- Sc<sub>2</sub>Zr<sub>6</sub>SO (Fm-3m, cubic): DFT-r2SCAN volume 21.0 Å³/atom
- tungsten digermanide, film, in (101) orientation,, ≈12-Å-thick layer: DFT-HSE06 work function 4.92 eV
- Y<sub>8</sub>SbAs<sub>3</sub>Te<sub>4</sub> (R-3m, rhombohedral): MS-B86bl density of states within about 0.4 eV of the Fermi level 0.360 states/eV per atom
- WCoGe<sub>2</sub>Si<sub>2</sub> (P4/mmm, tetragonal), Ga atom occupying a Si lattice site, 25% Ga doping: DFT-r2SCAN density of states within about 0.4 eV of the Fermi level 0.229 states/eV per atom
- pentaniobium trisilicide (Fmmm, orthorhombic), Bi atom occupying a Nb lattice site (4-fold site), 1 of 20 replaced: r2SCAN+rVV10 substitution energy 5.84 eV
- YSc<sub>5</sub>Ga<sub>6</sub>O<sub>18</sub> (P3, trigonal): SCAN (remark: doubtful: it includes the strain energy of another functional's geometry) energy of mixing from YGaO3 and ScGaO3 in the P63cm structure 2.138 meV/atom
- barium chromate(V) (R-3m, rhombohedral): DFT-r2SCAN density of states within about 0.4 eV of the Fermi level 0.396 states/eV per atom, spin polarisation near the Fermi level 100 %, largest spin moment on one atom 0.974 μB
- Sc4Pd2AuGa (R-3m), Zn substituting for Ga, 1 in 4: DFT-r2SCAN substitution energy 0.57 eV
- SnCd3TeSe3 (Fmm2): DFT-PBEsol density of states within about 0.4 eV of the Fermi level 0.183 states/eV per atom
- calcium hafnium oxide (R-3, rhombohedral), (11-20)-oriented surface, 5.5 Å slab: DFT-HSE06 ionization potential 6.86 eV
- beta-Ti3Au (Pm-3n), Mo substituting for Au, 12.5% Mo: DFT-PBEsol density of states within about 0.4 eV of the Fermi level 1.194 states/eV per atom
- TaPtS<sub>2</sub>Se<sub>2</sub> (Cm, monoclinic), atomically thin sheet, 3 layers thick: BEEF-vdW cleavage energy 0.24 J/m2
- SrPt3Si2 (P63/mmc), Co substituting for Pt (7-fold site), 1 in 18: SevenNet-0 (machine-learned potential) substitution energy 0.82 eV
- Zr<sub>6</sub>SnBi<sub>2</sub> (P-62m, hexagonal): DFT-PBEsol density of states within about 0.2 eV of the Fermi level 0.446 states/eV per atom, shear modulus (Hill average) 43.71 GPa, Young's modulus (Hill average) 116.0 GPa, elastic constant C11 174.3 GPa, elastic constant C12 97.64 GPa, elastic constant C13 79.41 GPa
- WCo (R-3m, rhombohedral), (10-10)-oriented surface, 5.4 Å slab: DFT-PBEsol work function 4.66 eV
- Cu4AlGa3Se2Te6 (P1): MACE-MPA-0 (machine-learned potential) volume 26.9 Å³/atom